When Mn₄S₅Sr (R-3m) is calculated with r2SCAN+rVV10, the heat of formation is -1.3 eV atom⁻¹.
We ran DFT-r2SCAN on CrN₂Ti (R-3m) and found that its heat of formation is -1.4 eV atom⁻¹.
We ran r2SCAN+rVV10 on Cd₃Cu₈GdGe₃InSe₁₂Te₄ (Pm) and found that its heat of formation is -0.5 eV atom⁻¹.
When NiO₂ (Pnnm) is calculated with r2SCAN+rVV10, the heat of formation is -0.9 eV atom⁻¹.
When Fe₂GaTa (Fm-3m) is calculated with r2SCAN+rVV10, the heat of formation is -0.2 eV atom⁻¹.
Experiment gives OPb (P4/nmm) a formation enthalpy of -218.99 kJ/mol (red, 298 K). When α-OPb (P4/nmm) is calculated with optB86b-vdW, the heat of formation is -1.2 eV atom⁻¹.
We ran DFT-r2SCAN on FeMn₂NbSiZr (Cmc2₁) and found that its heat of formation is -0.4 eV atom⁻¹.
When S₃SeSi₂ (Cccm) is calculated with r2SCAN+rVV10, the heat of formation is -0.7 eV atom⁻¹.
When Ag₈Ba₃Pt₇ (P-62m) is calculated with DFT-r2SCAN, the heat of formation is -0.4 eV atom⁻¹.
We ran DFT-r2SCAN on As₂Ir₄KNi₂Si₄Sr₂ (I4/mmm) and found that its heat of formation is -0.7 eV atom⁻¹.
When Ag₂AsCuS₄ (I-42m) is calculated with DFT-HSE06, the heat of formation is -0.2 eV atom⁻¹.
When F₅H₄NO₂Zn₄ (Pm) is calculated with DFT-HSE06, the heat of formation is -1.6 eV atom⁻¹.
When AlFe₃Si₅ (Cmm2) is calculated with DFT-r2SCAN, the heat of formation is -0.2 eV atom⁻¹.
When Au₄BaLaNd₃ (Pmmn) is calculated with DFT-r2SCAN, the heat of formation is -0.8 eV atom⁻¹.
When Ba5Zn3O (P4/mmm) is calculated with r2SCAN+rVV10, the heat of formation is -0.7 eV atom⁻¹.
We ran DFT-r2SCAN on AlBMgO₄ (P1) and found that its heat of formation is -3.0 eV atom⁻¹.
We ran r2SCANh on mullite-type Bi₂Ga₄O₉ and found that its heat of formation is -1.8 eV atom⁻¹.
When L10 GaTi is calculated with DFT-r2SCAN, the heat of formation is -0.5 eV atom⁻¹.
We ran r2SCAN+rVV10 on CdMn₂Te₄Zn (P-42m) and found that its heat of formation is -0.5 eV atom⁻¹.
We ran DFT-PBEsol on Co₃Ga₁₃K₂ (Pmma) and found that its heat of formation is -0.2 eV atom⁻¹.
When tetragonal FeMoO₆Sr₂ (I4/m) is calculated with DFT-r2SCAN, the heat of formation is -2.6 eV atom⁻¹.
We ran r2SCAN+U on Ni₃₇O₄₀Os₂ (P-1) and found that its heat of formation is -1.2 eV atom⁻¹.
We ran DFT-r2SCAN on Hf4ZrNi15 (P4/mmm) and found that its heat of formation is -0.5 eV atom⁻¹.
When Ac₃Cu₄Si₄ (Immm) is calculated with DFT-r2SCAN, the heat of formation is -0.5 eV atom⁻¹.
We ran r2SCANh on AuCa₁₆O₄₈Ti₁₅ (P1) and found that its heat of formation is -3.3 eV atom⁻¹.
We ran DFT-r2SCAN on O₆RbW₂ (Cmmm) and found that its heat of formation is -2.3 eV atom⁻¹.
We ran DFT-r2SCAN on Mo₃ReSi₈ (P4/mmm) and found that its heat of formation is -0.4 eV atom⁻¹.
When CaPa2CO4 (R-3m) is calculated with DFT-r2SCAN, the heat of formation is -2.9 eV atom⁻¹.
When MnFeOsIr2 (I4mm) is calculated with DFT-r2SCAN, the heat of formation is -0.2 eV atom⁻¹.
We ran r2SCAN+rVV10 on BeSnN2 (Pna21) and found that its heat of formation is -0.5 eV atom⁻¹.
When AgZn2InS4 (I-42m) is calculated with DFT-HSE06, the heat of formation is -0.8 eV atom⁻¹.
When Ag₁₆Al₁₅ReS₂₄Te₈ (P1) (non-spin-polarized) is calculated with r2SCANh, the heat of formation is -0.7 eV atom⁻¹.